First-principles data

pristine Mo(100) after an uptake of 5.1 F atoms nm⁻², recoil ejection of MoF from the surface, kick along the outward normal to the group MoF as a whole with ligands that it shared with its neighbours, which has 9 Mo-Mo and 1 F-Mo bonds to the surface and whose Mo lies 1.48 Å below the highest atom, 0.79 nm² cell at 0 K, one trajectory after a recoil of 7.331 eV | r2SCAN molecular dynamics | sphere-integrated magnetic moment on the MoF fragment after 186.34 fs 3.97 μB | sphere-integrated magnetic moment on the MoF fragment after 238.65 fs 4.00 μB
monolayer of MoS2, then modified (S replaced by F: 2.9 per nm²), recoil ejection of MoF from the surface, kick along the outward normal to the group MoF as a whole with ligands that it shared with its neighbours, which has 5 Mo-S and 1 F-Mo bonds to the surface and whose Mo lies 1.53 Å below the highest atom, 1.40 nm² cell at 0 K, one trajectory after a recoil of 14.24 eV | r2SCAN molecular dynamics | sphere-integrated magnetic moment on the MoF fragment after 10.66 fs 0.03 μB | sphere-integrated magnetic moment on the MoF fragment after 24.28 fs 1.49 μB | sphere-integrated magnetic moment on the MoF fragment after 40.89 fs 2.34 μB | sphere-integrated magnetic moment on the MoF fragment after 59.12 fs 2.63 μB | sphere-integrated magnetic moment on the MoF fragment after 78.47 fs 2.73 μB | sphere-integrated magnetic moment on the MoF fragment after 94.81 fs 2.55 μB